Calculated properties

| Crystal | Symmetry | Case | Theory | Remark | Result |
|---|---|---|---|---|---|
| hydroxylated m-HfO<sub>2</sub>(-111) with 2.3 terminal and 2.3 bridging OH per nm² | - | reaction O-ZrCl3* + H2O → O-ZrCl2(OH)* + HCl (co-reactant's ligand exchange; following O-H* + ZrCl4 → O-ZrCl3* + HCl; the grafted Zr is bonded to two O and one OH of the surface), 1.31 nm² surface cell | rev-vdW-DF2//r2SCAN+rVV10 | not checked against measurements | adsorption energy prior to reaction (negative values indicate binding) -1.33 eV; E(separated products) − E(separated reactants) 0.33 eV; final-state energy with the by-product desorbed, referenced to the isolated reactants (best site found) 0.01 eV; net energy change for adsorption plus surface reaction, starting from separated reactants and excluding product desorption -0.18 eV; desorption energy of the gas-phase product 0.51 eV |
| rutile (titanium dioxide) | - | mercury on the titanium site (Hg<sub>Ti</sub>), total spin moment of 1 μB in the -1 charge state and 0 μB in the -2 charge state | HSE06 | one charge is never the lowest (negative U); depends on the cell's size; the host also self-traps holes; such barriers missed their lab check, and real ones can be far lower | classical hole capture barrier at charge -2 from the configuration coordinate diagram 0.00 eV; hole capture barrier from Marcus theory (initial charge state -2) 0.01 eV |
| N replacing O near the interface of an amorphous Al<sub>2</sub>O<sub>3</sub> layer on amorphous InGaZn<sub>4</sub>O<sub>7</sub> | - | d = 1.0 Å from interface 1 into a-InGaZn<sub>4</sub>O<sub>7</sub>, first shell 1 Al / 2 Ga / 1 Zn | r2SCAN | one site in one model; one charge is only metastable; the glass itself may hold the carrier; includes a wider rearrangement of the stack; not converged with the cell's size; the same calculation in HSE06 missed its lab check | ε(+4/+3) − E<sub>VBM</sub>, a-InGaZn<sub>4</sub>O<sub>7</sub> -0.46 eV |
| amorphous In-Ga-O with In:Ga = 3:1 | - | O atom (bonded to 1 In and 2 Ga at 1.84 to 2.12 Å), quenched, defect-free, sample ID 5 | r2SCAN with semicore states | such values missed their lab check; a learned potential made the glass | C_Q(¹⁷O) 5.41 MHz |
| amorphous Ga-Zn-O with Ga:Zn = 2:1 | - | Zn atom (bonded to 4 O; 3.73 Å from the defect) at an O vacancy (charge +2; the missing O was bonded to 2 Ga and 1 Zn; nearest metals Zn at 2.6 Å, Zn at 3.0 Å, Ga at 3.1 Å, Ga at 3.2 Å and Ga at 3.6 Å) | LAK on r2SCAN geometries | such values missed their lab check; a learned potential made the glass | C_Q (e²qQ/h) of ⁶⁷Zn -17.9 MHz |
| hydroxylated monoclinic ZrO2(-111), with 4.5 bridging OH per nm² | - | surface O atom (bonded to 3 Zr, and to Hf of the adsorbate; 0.6 Å below the adsorbate-free surface's top heavy atom) beside intact adsorbed HfI4, coverage 0.75 per nm² | r2SCAN on r2SCAN+rVV10 geometries | a bond of the surface opens | initial-state Bader charge of O (no core hole) -1.37 e; Bader charge on core-ionised O, counting the hole's positive charge -0.85 e |
| pristine cobalt (0001) substrate | - | surface Co atom (bonded to 9 Co, and to Hf of the adsorbate; 0.1 Å below the adsorbate-free surface's top heavy atom; one of 2 alike) beside intact adsorbed HfF4, at a coverage of 1.19/nm² | RPBE ΔSCF on r2SCAN+rVV10 geometries | its lab check passed, but had no case like this; about the mean of a spin-split line | cobalt 2p3/2 core-electron binding energy shift (ΔCEBE) from the same level in the substrate -0.13 eV |
| the reaction SiCl4* → SiCl3* + Cl* on Si-terminated NiSi2(111) precovered with 3.5 CH3 per nm² | - | 1.15 nm² cell | r2SCAN+rVV10//rev-vdW-DF2 | not checked against measurements | reaction energy with each species adsorbed separately -0.86 eV |
| molybdenum | Im-3m, No. 229 | defect pair of titanium and off-center fluorine, each replacing one molybdenum atom,, 108-site cell, d<sub>pair</sub> = 2.06 Å, site-to-site distance 3.15 Å, 4 host neighbors in common, CN(F–Mo) = 4 | r2SCAN | this method missed its lab check on indium's pairs in Cu and Ag; may include binding to the vacancy beside F | binding energy (positive for attraction) 0.363 eV |
| gaseous AlMe2(PH3) | - | name: dimethyl(phosphine)aluminium | G0W0@ωB97X-D3(BJ)//ωB97X-D3(BJ) | not checked against measurements | binding energy of the occupied level numbered 13 from the HOMO, degenerate sets counted once 14.9 eV; binding energy of the occupied level numbered 14 from the HOMO, degenerate sets counted once 21.3 eV; binding energy of the occupied level numbered 15 from the HOMO, degenerate sets counted once 22.0 eV |
| bare Si0.5Ge0.5(100), with buckled dimers (p(2×2)) | - | F atom (in F5W; bonded to W; F-W 1.85 Å; one of 3 alike) of reacted WF6 (split into F5W (on Ge and Si) and F (on Si)), coverage 0.82 per nm² | r2SCAN ΔSCF on r2SCAN+rVV10 geometries | not checked against measurements; one random arrangement of the alloy; other products may be lower; less sure, as electrons probably drifted into a level that the hole pulls down | F 1s XPS chemical shift referenced to the F atom bonded to W in the free WF<sub>6</sub> molecule -3.37 eV; final-state contribution to the F 1s core-level shift relative to F bonded to W in gas-phase WF<sub>6</sub> -2.68 eV |
| amorphous Ga-Zn-O with Ga:Zn = 1:1 | - | O atom (neighbours Ga at 1.81 Å (which has 4 O), Zn at 1.87 Å (3 O), Zn at 1.93 Å (4 O); 3.08 Å from the defect) at an O vacancy (charge +2; the missing O was bonded to 3 Ga; nearest metals Ga at 1.8 Å, Ga at 2.2 Å, Ga at 2.5 Å, Zn at 2.9 Å and Zn at 3.8 Å) | r2SCAN ΔSCF | not checked against measurements; a learned potential made the glass; includes a lasting rearrangement of the glass; without the cell's charged background, about 0.2 eV higher per unit of positive charge | O 1s chemical shift in binding energy, referenced to the average of all O sites in the defect-free film -0.01 eV |
| rutile germanium dioxide | - | complex of aluminum on the germanium site and a vacancy on the oxygen sublattice (Al<sub>Ge</sub>–V<sub>O</sub>), defect charge 0, electron spin 1/2, point symmetry close to C_2v | DD-PBE0 on HSE06 geometries | this charge is never the stable one | total spin population on the Al atoms 0.04 electrons; total spin population on the Ge atoms 0.53 electrons; total spin population on the O atoms 0.44 electrons |
| diamond (carbon) | - | substitutional gold dopant (Au<sub>C</sub>), charge -1, spin 1, about C3v symmetry, nucleus: C with 3 C at 1.48 to 1.49 Å and 1 Au at 1.89 Å, 1.89 Å from the atom with the most spin | r2SCAN on HSE06 geometries | in a test radical the isotropic part was over 25% off the all-electron value | ¹³C isotropic hyperfine parameter a<sub>iso</sub> -3.98 MHz; b(¹³C) (where A∥ = a + 2b) -1.53 MHz |
| alpha-Al2O3 | R-3c | La on Al's site next to interstitial O, charge +2, spin 1, about C1 symmetry, nucleus: O with 3 Al at 1.85 to 1.95 Å and 1 La at 2.54 Å, 6.03 Å from the atom with the most spin | PBEsol on HSE06 geometries | - | Fermi contact hyperfine coupling a<sub>iso</sub> of ¹⁷O -7.00 MHz; A<sub>dip</sub>(¹⁷O) (A∥ = A<sub>iso</sub> + 2A_dip) -6.91 MHz; electric quadrupole interaction constant eQV_zz/h of O-17 2.04 MHz; Voronoi spin population of the atom 0.096 electrons |
| the reaction Ru(C6H6)(tmm)* → Ru(CH2C(CH)CH2)(C6H6)* + H* on Ru(0001) precovered with 10.1 H per nm² | - | 1.59 nm² cell, tmm: trimethylenemethane | r2SCAN+rVV10//rev-vdW-DF2 | the same calculation in rev-vdW-DF2 missed its lab check on clean surfaces' barriers; the search may have missed a lower arrangement of the layer; any barrier to entering the layer is left out | transition-state energy referenced to the vapour-phase reactant -1.17 eV |
| zinc-blende gallium arsenide | - | complex of selenium on the arsenic site and silicon on the arsenic site (Se<sub>As</sub>–Si<sub>As</sub>), charge 0, atom: Se with 4 Ga at 2.54 to 2.60 Å, part of the defect | HSE06 ΔSCF on r2SCAN geometries | such values missed their lab check, which had only other elements; one k-point can split like atoms by about 0.3 eV | Se 3d BE shift referenced to the selenium-on-arsenic defect with charge +1 -0.29 eV |
| AlCl4 adspecies on the Al termination of NiAl(100) | - | - | RPBE//rev-vdW-DF2 | the same calculation in rev-vdW-DF2 missed its lab check; some starts fell apart, so it may be short-lived | ΔE<sub>f</sub> (vs. Al(s), HCl(g), H<sub>2</sub>(g)) -5.92 eV |
| intermediate of the gas-phase ligand exchange Ru(Me-amd)2(CO)2 + BCl3 → Ru(Me-amd)Cl(CO)2 + BCl2N(C(CH3)(NCH3))(CH3) | - | singlet, with both the old and the new bonds; Me-amd: N,N'-dimethylacetamidinate | PBE0-D3(BJ)//ωB97X-D3(BJ) | not checked against measurements | H<sub>rel</sub> (298 K, separated reactants as zero) -126.7 kJ/mol |
| gaseous P(CF3)3 | - | name: tris(trifluoromethyl)phosphine | binary-encounter-Bethe (BEB) theory on G0W0 levels//ωB97X-D3(BJ) | not checked against measurements | electron energy at the ionization cross section maximum 113 eV |
| amorphous In-Zn-O with In:Zn = 1:3 | - | O atom (of a hydroxyl; neighbours Zn at 2.01 Å (which has 4 O), Zn at 2.01 Å (5 O), Zn at 2.04 Å (4 O); H at 0.971 Å; 0.97 Å from the defect) at interstitial H (charge +1; as a hydroxyl; nearest metals Zn at 2.2 Å, Zn at 2.3 Å, Zn at 2.5 Å, Zn at 2.7 Å and Zn at 2.7 Å) | r2SCAN ΔSCF | a learned potential made the glass; without the cell's charged background, about 0.2 eV higher per unit of positive charge | O 1s chemical shift in binding energy, referenced to the average of all O sites in the defect-free film 1.73 eV |
| polar orthorhombic (Pca21) HfO2 with Ba on 6.25% of the cation sites and Ta on 12.5% of the cation sites | - | stress-free, one quasi-random Hf26Ta4Ba2O64 cell | r2SCAN | not checked against measurements | bulk modulus (Voigt–Reuss–Hill average) 173 GPa; arithmetic mean of the Voigt and Reuss shear moduli 97 GPa |
| MgO | Fm-3m | Re on Mg's site, charge +3, spin 1, about D4h symmetry, nucleus: O with 6 Mg at 2.04 to 2.14 Å, 4.68 Å from the atom with the most spin, mean of 8 alike | PBEsol on HSE06 geometries | - | Fermi contact hyperfine coupling a<sub>iso</sub> of ¹⁷O -0.30 MHz; A<sub>dip</sub>(¹⁷O) (A∥ = A<sub>iso</sub> + 2A_dip) -0.23 MHz; electric quadrupole interaction constant eQV_zz/h of O-17 -0.27 MHz; Voronoi spin population of the atom 0.002 electrons |
| amorphous In-Ga-Zn oxide (In:Ga:Zn = 3:1:2) | - | O atom (neighbours In at 2.06 Å (which has 6 O), Zn at 2.12 Å (5 O), Zn at 2.17 Å (5 O), In at 2.19 Å (4 O); H at 2.17 Å; 2.17 Å from the defect) at an O vacancy with one H 2.3 Å away (charge -1; as H on metal; the missing O was bonded to 3 In and 1 Ga; the metals nearest to the vacant site are Ga at 1.8 Å, In at 2.1 Å, In at 2.3 Å, In at 2.7 Å and Zn at 3.0 Å) | r2SCAN ΔSCF | not checked against measurements; a learned potential made the glass; the structure isn't a minimum in HSE06; it may ionize in a larger cell; metals trap two of the electrons, and in HSE06 such forms are almost never as stable as charge +1; without the cell's charged background, about 0.2 eV higher per unit of positive charge | O 1s chemical shift in binding energy, referenced to the average of all O sites in the defect-free film -0.96 eV |
| ditungsten carbide | P-31m, No. 162 | sodium on the tungsten site (Na<sub>W</sub>) | RPBE on r2SCAN geometries | not checked against measurements | defect formation energy of dissolved Na, chemical potentials fixed by bulk Na and bulk W 1.92 eV |
| reaction iPr-amd* → CH3CH(CH3)NCCH3* + CH3CH(CH3)N* on Al/Cu-terminated η2-CuAl(001) (axes b < c < a) | - | iPr-amd: N,N'-diisopropylacetamidinate | r2SCAN+rVV10//rev-vdW-DF2 | the same calculation in rev-vdW-DF2 missed its lab check | forward barrier E<sub>a</sub>,fwd, referenced to the adsorbed reactant 1.31 eV |
| zinc at a Σ5 coincidence-site-lattice symmetric tilt boundary in fcc Ir, (310) plane and [001] tilt axis | - | substitutional solute on the Ir site, 1.07 atoms nm⁻² | LAK + Landauer transport | the same calculation in r2SCAN missed its lab check on pure metals' clean boundaries; may not be converged | excess specific resistance relative to the clean boundary 0.003 fΩ m²; Sharvin-corrected specific resistance 0.823 fΩ m²; mean electron reflectance 62.4 %; Landauer G/A 0.7579 ×10¹⁵ S/m² |
| the reaction Al(dmap)Cl2* → Al(dmap)Cl* + Cl* on Al/Cu-terminated θ-CuAl2(101) | - | dmap: 1-dimethylamino-2-propoxide | optB88-vdW//rev-vdW-DF2 | the same calculation in rev-vdW-DF2 missed its lab check | forward barrier E<sub>a</sub>,fwd, referenced to the adsorbed reactant 0.38 eV; transition-state energy referenced to the vapour-phase reactant -1.40 eV |
| oxidation of the Si–Ge bond in SiGe (modeled as a SiH(OH)<sub>2</sub>-GeH<sub>3</sub> cluster) by H<sub>2</sub>O<sub>2</sub> together with F⁻ in aqueous solution | - | stepwise oxidation mechanism, with 3 additional explicit waters, etchant as a preformed complex at 1 M | ωB97M-V/SMD//B3LYP-D4 | this method missed its lab check | electronic energy of the post-reactive complex measured from the reactants at infinite separation -530.6 kJ/mol |
| gaseous TiOBr | - | name: bromooxotitanium | binary-encounter-Bethe (BEB) theory on G0W0 levels//ωB97X-D3(BJ) | not checked against measurements | maximum total EI cross section 10.0 Å²; electron energy at the ionization cross section maximum 71 eV |
| beta-gallium oxide | - | complex of lithium on the gallium site and nitrogen on the oxygen site (Li<sub>Ga</sub>–N<sub>O</sub>), charge +2, at a 3-fold site of O and a 4-fold site of Ga, C1 symmetry, local vibrational mode: the 3rd highest of 3 | r2SCAN | its lab check passed, but had no case like this; may lie within the host's longitudinal optical band | isotope shift Δω of the harmonic mode frequency for the ⁶Li defect relative to the ⁷Li defect 11.4 1/cm |
| Cd_W point defect in suspended monolayer 2H-WS<sub>2</sub> | - | - | HSE06 | such values missed their lab check | ε(-/2-) − E<sub>v</sub> 2.44 eV; E<sub>c</sub> − ε(-/2-) -0.08 eV; (-1/-2) charge transition level relative to the vacuum level -3.68 eV |